1. alpha-boron oxide (space group P3₁21, #152): derived from r2SCAN and from diffusion Monte Carlo on cohesion (with LDA's fixed nodes) cohesive energy per unit volume from diffusion Monte Carlo 0.734 eV/Å³